Calculations on isolated nitrogen adatom on an unsupported 2H-MoS2 monolayer with rev-vdW-DF2 (remark: the same atoms are lower as another defect; such values missed their lab check) yield a (+/0) donor level above the valence band of 0.33 eV, a (+/0) donor level below the conduction band of 1.40 eV, a (+1/0) transition level referenced to vacuum of -5.83 eV, a (0/-) acceptor level above the valence band of 1.08 eV, a (0/-) acceptor level below the conduction band of 0.65 eV and a (0/-1) transition level referenced to vacuum of -5.08 eV. With r²SCAN, we obtain for Ru interstitial in amorphous SiBCN with an H content of 8% (energetically preferred site of each cell, arithmetic mean over cells) (remark: not checked against measurements; the glass is a bond-switching model; the guest binds to a flaw of the glass in some cells; charge or spin leaves the guest in some cells; inside a band) a (4+/3+) transition level above the valence band of -1.17 eV and a (3+/2+) triple donor level above the valence band of -0.16 eV.